DFT results

At the r2SCAN level, the (001) facet of orthorhombic CoFe₁₄Ge in Cmmm (top layer 4 Fe, then 4 Fe and 4 Fe) shows a vacuum work function of 4.87 eV.

According to r2SCAN with HSE06 band edges, Sb(Te) in orthorhombic GeRhTe in Pbca has an E(0/1−) - E_VBM of 0.08 eV and an E_CBM - E(0/1−) of 0.58 eV.

At the r2SCAN+rVV10 level, the (001) surface of Hg3CdS4 in I-42m (ending in half a plane of Hg over 2 S) shows a tensile surface stress τ averaged over in-plane directions of 0.2 N/m.

According to HSE06, zinc diffusing interstitially in diamond-cubic Ge (charge state +2) has a 3D migration barrier of 0.25 eV.

At the r2SCAN with HSE06 band edges level, Oᵢ in ordoñezite (O₆Sb₂Zn) (defect formation energy minimized over growth conditions) shows a formation energy for EF in the middle of the band gap of 3.75 eV.

According to r2SCAN with HSE06 band edges, Nb on Hf's site in Hf3ZrO8 in I-42m (site 2a at 0 0 0) has a spectral width of the emission at room temperature (h⁺ capture, initial q = 0) of 0.65 eV.

At the r2SCAN on a learned potential's paths level, copper diffusing interstitially in stannite CoCu₂S₄Sn (ion charge: 1, path: the easiest) shows a migration energy of 0.17 eV.

According to r2SCAN, the (100) facet of tetragonal RuY₂Zn₄ in P4/nmm (top layer 2 Zn, then Y₂Ru) has a surface relaxation Δz of the outer Zn atoms (relative to the slab center, outward positive) of 0.02 angstrom.

According to HSE06, the Ga(Al)–N(O) pair in α-Al₂O₃ in R3̄c has an E(0/1−) - E_VBM of 2.71 eV and an E_CBM - E(0/1−) of 5.39 eV.

According to r2SCAN with HSE06 band edges, Vac(In) in tetragonal InO in I4/mmm (defect formation energy minimized over growth conditions) (remark: further charges may be stable) has a formation energy in the +3 charge state with the Fermi level at the valence band maximum of 4.91 eV, a formation energy in the +1 charge state with the Fermi level at the valence band maximum of 4.26 eV, a formation energy in the 0 charge state with the Fermi level at the valence band maximum of 5.11 eV, a formation energy in the -1 charge state with the Fermi level at the valence band maximum of 5.83 eV, a formation energy in the -2 charge state with the Fermi level at the valence band maximum of 7.18 eV and a formation energy in the -3 charge state with the Fermi level at the valence band maximum of 9.28 eV.

According to r2SCAN, the (010) facet of orthorhombic B₆CLi in Amm2 (top layer Li, then 2 B, from the bulk band edges) has an EA of 3.59 eV.

At the r2SCAN level, the (100) facet of orthorhombic Al₄InS₇ in Pmn2₁ (top layer AlS₂, then AlS and, on the other side, top layer InS, then AlS₂) shows an average surface energy of the two slab faces of 0.39 J/m², an E − E_VBM of occupied surface states of 0.21 eV and a directionally averaged mean tensile surface stress f of 0.0 N/m.

At the HSE06 level, the (01-15) surface of Ba3(PO4)2 in R-3m (ending in 3 O over O, from the bulk band edges) shows an EA of 0.21 eV.

According to r2SCAN with HSE06 band edges, Eu on Sr's site in Sr2Sc2(B2O5)(BO3)2 in P-1 has a spectral width of the emission at room temperature (e⁻ capture, initial q = +1) of 0.61 eV.

At the HSE06 level, the (101̄) facet of monoclinic Al₂Ca₅O₁₄Si₃ in C2/c (top layer Si, then CaO, from the bulk band edges) shows a VBM depth below vacuum of 6.48 eV.

According to r2SCAN+rVV10 with HSE06 band edges, interstitial H in 3R-WSe2 in R3m (in the growth that favours it most) has a formation energy in the +1 charge state with the Fermi level at the valence band maximum of 0.91 eV, a formation energy in the 0 charge state with the Fermi level at the valence band maximum of 2.02 eV and a formation energy in the -1 charge state with the Fermi level at the valence band maximum of 3.70 eV.

According to r2SCAN, the (100) surface of Co3C in Pnma (ending in Co over C) has a surface relaxation Δz of the outer Co atoms (relative to the slab center, outward positive) of -0.21 angstrom.

At the r2SCAN+U level, a random alloy of YV0.5Cr0.5O3 in Pnma shows an atomic volume of 11.1 Å³/atom.

According to r2SCAN+rVV10 with HSE06 band edges, Br(Se) in trigonal AgInP₂Se₆ in P3̄1c has a ZPL position for hole capture by a center of charge 0 of 0.88 eV, a relaxation energy for hole capture in charge state 0 of 0.57 eV, an average phonon energy for hole capture in charge state 0 of 9 meV, a lower-bound Huang-Rhys factor for capture of a hole by the defect with charge 0 of 65.6 and a classical hole capture barrier from the configuration coordinate diagram (initial charge 0) of 0.04 eV.

According to r2SCAN, the (110) facet of tetragonal B₂Mo₅P in I4/mcm (top layer Mo₂P₂, then 2 Mo) has a vacuum work function of 3.94 eV.

At the HSE06 level, the (102) surface of Cu2InAlS4 in I-4 (ending in S over Cu2InAlS3, from the bulk band edges) shows a VBM depth below vacuum of 6.17 eV.

According to r2SCAN, the (100) facet of monoclinic Nb₅Se₈Sr in C2/m (top layer 1.5 Se (out of 2 Se), then Nb and, on the other side, top layer 0.5 Se (out of 2 Se), then SrNb, 2 Se and Nb) has an average surface energy of the two slab faces of 1.00 J/m² and a directionally averaged mean tensile surface stress f of 0.0 N/m.

According to r2SCAN+rVV10 with HSE06 band edges, In(Cd) in tetragonal ordered Cd₀.₅Zn₀.₅Se in P4̄m2 has an E(1+/0) - E_VBM of 1.82 eV and an E_CBM - E(1+/0) of 0.02 eV.

At the HSE06 level, the (011) facet of orthorhombic AgLaS₂SeSr in Cmcm (top layer Ag, then S, from the bulk band edges) shows a VBM depth below vacuum of 6.39 eV.

At the HSE06 level, Vac(O) in orthorhombic Hf₂MgO₅ in Cmcm (8f lattice site located at 0, 0.05, 0.11) (remark: further charges may be stable) shows an E(1−/2−) - E_VBM of 6.18 eV and an E_CBM - E(1−/2−) of 0.28 eV.

According to r2SCAN with HSE06 band edges, S(Cd) in orthorhombic Ag₂CdS₄Si in Pmn2₁ (remark: further charges may be stable) has a ZPL energy for electron capture by the -1 charge state of 0.85 eV, a structural relaxation energy after a defect of charge -1 captures an electron of 0.54 eV, an average vibrational quantum for electron capture by a centre of charge -1 of 31 meV and a classical barrier for nonradiative electron capture in the -1 charge state of 0.04 eV.

According to r2SCAN, the (102) surface of Ba3SrF8 in I4/mmm (ending in Ba3SrF8 over Ba3SrF8, from the bulk band edges) has a VBM depth below vacuum of 7.16 eV.

At the r2SCAN+U level, the (201) facet of orthorhombic GeNiO₃ in Pmma (top layer O, then O and O, from the bulk band edges) shows an EA of 5.18 eV.

According to r2SCAN+rVV10, rhombohedral C₂La₄S in R3̄m has a first-neighbor distance r(La–C) of 2.59 angstrom and a first-neighbor distance r(La–S) of 2.94 angstrom.

According to r2SCAN+rVV10, rhombohedral Ag₃F₄ in R3̄m has an atomic volume of 14.3 Å³/atom.

At the HSE06 level, the Au(Si)–Mnᵢ pair in diamond cubic Si shows a total magnetic moment in charge state +1 of 3 μB, a total magnetic moment in charge state 0 of 4 μB and a total magnetic moment in charge state -1 of 5 μB.

According to r2SCAN with HSE06 band edges, Vac(Bi) in tetragonal AgBi₄F₁₃ in I4̄ (defect formation energy minimized over growth conditions) (remark: further charges may be stable) has a formation energy for EF in the middle of the band gap of -3.51 eV.